## bare Rh(111), surface Rh atom (bonded to 9 Rh, and to Ru of the adsorbate; level with the adsorbate-free surface's top heavy atom; one of 3 alike) beside reacted RuCp2 (split into C5H5Ru (on Rh) and C5H5 (on Rh)), coverage 1.01 per nm²
r2SCAN+rVV10 results
remark: other products may be lower
shortest Rh–Rh bond: 2.58 Å
longest Rh–Rh bond: 2.91 Å
Rh–Ru(ads) bond length: 2.43 Å